Task: estimate the DD-r2SCAN result for Ni on Zn's site in zinc-blende ZnS (space group F-43m) (in its lowest form at each charge) (remark: not checked against measurements).
Answer: defect relaxation volume in charge state -1 at E_F = E_VBM -4.5 Å³, V_rel (q = -1, E_F = CBM) -14.4 Å³, slope of defect formation energy vs. (001) biaxial tensile strain, charge state -1, Fermi level at VBM 18 meV/%, strain derivative of the defect formation energy for uniaxial stress along [110] (tensile strain positive), charge state -1, E_F at the VBM, minimum over defect orientations 4 meV/% and maximum strain derivative of the defect formation energy over orientations, uniaxial tension along [110], charge state -1, Fermi level at the VBM 15 meV/%

Q: What does PBEsol on r2SCAN geometries give for vacancy-assisted osmium migration in hexagonal MoC (space group P-6m2) (C sublattice, paired with V_C, rich limits at the elemental references or the onset of spontaneous vacancy formation, other compounds not considered) (remark: the same calculation in r2SCAN missed its lab check; diffusion in real samples may be far faster)?
A: The activation energy for diffusion including vacancy formation in the molybdenum-rich limit is 3.43 eV and the activation energy for diffusion including vacancy formation in the carbon-rich limit is 3.88 eV.

Q: What does r2SCAN-D4//ωB97X-D3(BJ) give for the reactant complex of the gas-phase abstraction Rh(C2H4)2(acac) + F → Rh(CH3C(O)CHC(CH2)O)(C2H4)2 + HF (doublet; acac: acetylacetonate) (remark: not checked against measurements)?
A: The relative enthalpy at 298 K (vs. separated reactants) is -253.0 kJ mol⁻¹.

Q: What does r²SCAN give for a Zn atom (bonded to 4 O and 1 H; to 5 O without the defect; 2.15 Å from the defect) at an O vacancy holding one H (charge -1; as H on metal; the missing O was bonded to 1 In and 3 Zn; nearest metals Zn at 2.0 Å, Zn at 2.2 Å, In at 2.2 Å, Zn at 2.4 Å and Zn at 3.2 Å) in amorphous indium gallium zinc oxide with an atomic ratio of In:Ga:Zn = 2:1:3 (remark: not checked against measurements; a learned potential made the glass; it may ionize in a larger cell; metals trap two of the electrons, and in HSE06 such forms are almost never as stable as charge +1; without the cell's charged background, about 0.2 eV higher per unit of positive charge; with the core hole its sign may differ)?
A: The ΔE_B(Zn 1s, initial state) with respect to the pristine-film Zn average is 0.41 eV and the initial-state ΔBE(Zn 1s) vs. the same atom without the defect is 0.46 eV.

Task: estimate the r2SCAN+rVV10 result for the etch step (*Ge)2(*GeH)GeBr + H2O(g) → (*Ge)2GeBr(OH) + *GeH2 (H2O breaking the Ge-Ge dimer bond) on Ge(100)-(2×1), with one H on each dimer atom (1.28 nm² cell).
Answer: Ge-O distance at the transition state (a bond that the reaction forms) 2.08 Å, Ge-H distance at the transition state (a bond that the reaction forms) 2.18 Å, scissile O–H bond length in the transition structure 1.01 Å and TS bond distance of the Ge–Ge bond cleaved in the reaction 3.31 Å

Task: estimate the r2SCAN+rVV10 result for the etch step (*Si)(*SiH)SiH2 → the surface without it + SiH2(g) (SiH2 leaving; once the site has reacted with 1 H2) on H-Si(110) surface with each top Si atom singly terminated (lateral cell size: 1.25 nm²) (remark: this method missed its lab check on barriers; no saddle was found).
Answer: reaction barrier 3.40 eV

Task: estimate the rev-vdW-DF2 result for Rh(CH2CHCHCH2)Cp adsorbed on Rh(111) precovered with 7.6 CO per nm² (periodic surface cell of 1.57 square nanometres) (remark: this method missed its lab check on clean surfaces).
Answer: formation energy (against Rh(CH2CHCHCH2)Cp(g)) -2.52 eV and coverage-induced change in adsorption energy from the clean surface (positive if weaker) 0.32 eV

Q: What does HSE06 give for the fluorine-fluorine pair (FO–FO) in α-Al₂O₃ (charge +1, spin 1/2, about C2 symmetry, nucleus: O with 4 Al at 1.80 to 1.99 Å, 1.8 Å from the atom with the most spin, mean of 2 alike, the lower in isotropic coupling's size of 2 such) (remark: this charge is never the stable one)?
A: The isotropic ¹⁷O HFCC is -9.09 MHz, the anisotropic ¹⁷O hyperfine coupling constant b (A∥ = a + 2b) is -0.92 MHz, the ¹⁷O NQCC is 2.19 MHz, the EFG asymmetry (V_xx − V_yy)/V_zz is 0.58, the integrated spin magnetization in the atom's Voronoi volume is 0.005 electrons and the local s-channel spin population (PAW-sphere projection) is 0.001 electrons.

Task: estimate the r2SCAN-D4//ωB97X-D3(BJ) result for gas-phase formation of a rearranged OAc⁺ ion via e⁻ + Y(OAc)₃ → Y(OAc)₂ + OAc⁺ + 2e⁻ (remark: not checked against measurements).
Answer: thermodynamic threshold energy at 0 K 13.73 eV

Q: What does PBEsol give for a CuInP2S6-type monolayer of CuGaP2Se6 at the transition state of uniform polarization reversal (the polar form is taken with its dipole pointing up, doped by two symmetric gates, carriers at 300 K, atoms held fixed) (remark: not checked against measurements)?
A: The electronic free energy relative to its polar form with 10×10¹³ holes per cm² is -106.53 meV per 10-atom cell, the electronic free energy relative to its polar form with 3×10¹³ holes per cm² is -13.46 meV per 10-atom cell, the electronic free energy relative to its polar form with 1×10¹³ holes per cm² is 16.33 meV per 10-atom cell, the electronic free energy relative to its polar form with no carriers is 31.68 meV per 10-atom cell, the electronic free energy relative to its polar form with 1×10¹³ electrons per cm² is 31.95 meV per 10-atom cell and the electronic free energy relative to its polar form with 3×10¹³ electrons per cm² is 28.03 meV per 10-atom cell.

Task: estimate the HSE06 result for the silicon-vacancy pair (SiHf–VO) in zircon-type HfSiO₄ (charge +1, spin 1/2, about Cs symmetry, nucleus: Hf with 8 O at 2.10 to 2.28 Å, 3.65 Å from the atom with the most spin) (remark: this charge is never the stable one).
Answer: integrated spin magnetization in the atom's Voronoi volume 0.011 electrons, local s-channel spin population (PAW-sphere projection) 0.001 electrons, atomic p spin population ρ_p (PAW sphere) 0.001 electrons and d-orbital spin population in the atom's PAW sphere 0.009 electrons

Task: estimate the ωB97M-V//ωB97X-D3(BJ) result for gaseous Cr(CO)4(N2)⁺ (quartet, cation of: tetracarbonyl(dinitrogen)chromium) (remark: a ground state's spin is unsure).
Answer: electronic energy of the S = 1/2 state relative to the S = 3/2 state 0.24 eV